According to DFT (LDA), a thin (100)-oriented layer of lithium iron arsenide (thickness ≈ 8 Å, Ag substituted for the outermost Li) has a density of states within about 0.2 eV of the Fermi level of 0.770 states/eV per atom, a spin polarisation near the Fermi level of -42.65 % and a largest spin moment on one atom of 2.106 μB.
At the rev-vdW-DF2 level, the (100) ordered W0.25Mo0.75 surface (C2/m, monoclinic) (13.3 Å thick) (remark: doubtful) shows a density of states within about 0.2 eV of the Fermi level of 0.743 states/eV per atom.
At the r²SCAN+SOC level, the (11-20) surface of WC-type TaC (P-6m2) (6.0 Å film) shows a density of states within about 0.2 eV of the Fermi level of 0.470 states/eV per atom.
According to DFT-PBE, the (110) γ-TiCu surface (P4/nmm, tetragonal) (4.4 Å thick) has a density of states within about 0.2 eV of the Fermi level of 1.226 states/eV per atom.
At the DFT-PBE level, the (100) TiMo3CN surface (Imm2, orthorhombic) (4.3 Å thick) shows a density of states within about 0.2 eV of the Fermi level of 0.706 states/eV per atom.
According to DFT-PBEsol, the (110) CoAu surface (P4/mmm, tetragonal) (9.8 Å thick) has a density of states within about 0.2 eV of the Fermi level of 1.478 states/eV per atom, a spin polarisation near the Fermi level of -80.36 % and a largest spin moment on one atom of 1.881 μB.
According to r²SCAN+rVV10, the (001) Fe4Co surface (I4/mmm, tetragonal) (7.1 Å thick) has a density of states within about 0.2 eV of the Fermi level of 1.072 states/eV per atom, a spin polarisation near the Fermi level of -69.65 % and a largest spin moment on one atom of 3.149 μB.
At the DFT-PBE level, the (100) Sc2Ni2Sn surface (P4/mbm, tetragonal) (7.1 Å thick) shows a density of states within about 0.2 eV of the Fermi level of 0.730 states/eV per atom.
At the RPBE level, Ag2CuSn (Pmmn, orthorhombic) shows a density of states within about 0.2 eV of the Fermi level of 0.299 states/eV per atom.
According to DFT-PBEsol, the (110) surface of Co (Fm-3m) (9.8 Å film) (remark: doubtful) has a density of states within about 0.2 eV of the Fermi level of 2.614 states/eV per atom.
At the DFT (LDA) level, the (001) face-centered tetragonal indium surface (13.6 Å thick) shows a density of states within about 0.2 eV of the Fermi level of 0.462 states/eV per atom.
According to DFT (LDA), the (001) AuAg3 surface (C2/m, monoclinic) (14.7 Å thick) has a density of states within about 0.2 eV of the Fermi level of 0.270 states/eV per atom.
According to DFT-PBEsol, Ni3Sn4 (C2/m, monoclinic) has a density of states within about 0.2 eV of the Fermi level of 0.407 states/eV per atom.
At the DFT (r2SCAN) level, the (11-20) surface of Ni2Al5 (R-3m) (4.3 Å film) (remark: doubtful: the k-mesh, or the interpolation on it, may be too coarse) shows a density of states within about 0.2 eV of the Fermi level of 0.546 states/eV per atom.
At the DFT-PBEsol level, the (010) PdNiGe2 surface (P21/m, monoclinic) (5.2 Å thick) (remark: doubtful) shows a density of states within about 0.2 eV of the Fermi level of 0.421 states/eV per atom.
At the DFT-PBE level, diplatinum silicide (I4/mmm, tetragonal) shows a density of states within about 0.2 eV of the Fermi level of 0.255 states/eV per atom and a mean Fermi velocity of 10.40 10⁵ m/s.